Simulation summary

N on O's site in cubic Sc2O3 (Ia-3) (net spin 0 μB at charge +1 and 1 μB at charge 0) was studied in r2SCAN (remark: this method missed its lab check), where its (0/+) thermodynamic transition level above the valence band edge equals 0.96 eV and its (0/+) thermodynamic transition level below the conduction band edge equals 3.48 eV.